First-principles data

Formula & Symmetry & System & Functional & Remark & Result \\
\hline
In$_3$AuCa$_3$Ge$_2$ (10$\bar{1}$0) & P$\bar{6}$2m & 6.3 Å film & DFT (r2SCAN) & - & nearest-neighbor distance averaged over all atoms 2.885 Å; extent of the slab's atomic coordinates along the surface normal 5.285 Å; closest atom–atom distance 2.762 Å \\
MoZrS$_4$ & P$\bar{3}$m1 & bromine substituting for sulfur (site 4 of 4), 1 in 32 & hybrid DFT (HSE06) & doubtful: it includes the strain energy of another functional's geometry & substitutional energy 0.96 eV \\
Ga$_2$Cu$_7$Ca$_3$ & C2/m & neutral copper vacancy (7-fold site), 36-atom cell & hybrid DFT (HSE06) & - & electronic density of states near the Fermi level (within about 0.4 eV) 0.377 states/eV per atom \\
Al$_6$CuNiPt$_2$ (11$\bar{2}$0) & P3m1 & 8.3 Å film & DFT (r2SCAN) & - & work function φ 4.83 eV \\
BaSrCa2Sb2O & I4mm & (100) surface, 4.8 Å film & hybrid DFT (HSE06) & - & calculated band gap 1.12 eV \\
ZnCd$_2$Te$_3$ & Cc & - & hybrid DFT (HSE06) & - & density 5.636 g/cm³; nearest-neighbor distance averaged over all atoms 2.722 Å; lattice parameter a 7.856 Å; lattice parameter b 13.64 Å; lattice constant c 7.842 Å; cell angle beta (conventional cell) 109.3 ° \\
Ni5Cu7 & P3m1 & Pd substituting for Cu (site 1 of 7), 14.3% Pd & DFT (PBEsol) & - & electronic density of states near the Fermi level (within about 0.4 eV) 1.018 states/eV per atom; largest on-site spin moment 0.702 μB \\
Ga$_5$InP$_2$As$_4$ & Cm & neutral indium-on-arsenic antisite (site 1 of 4), 36-atom cell, from the pure elements & DFT (PBEsol) & doubtful & ΔE$_f$ 2.10 eV \\
AuSrSbSe$_3$ & P2$_1$/m & - & rMS-RPBEl & - & electronic density of states near the Fermi level (within about 0.4 eV) 0.088 states/eV per atom \\
Cu$_2$MgSrP$_2$ & C2/m & - & PET-OMAD-S (machine-learned potential) & - & atomic volume 17.3 Å^3/atom \\
CuAgY (110) & I4mm & 12.5 Å film & PET-OMAD-S (machine-learned potential) & - & surface energy γ 0.99 J m⁻² \\
AuMoZr$_2$ & P4/mmm & neutral molybdenum-on-zirconium antisite, 32-atom cell, from the pure elements & hybrid DFT (HSE06) & doubtful: it includes the strain energy of another functional's geometry & ΔE$_f$ 1.26 eV \\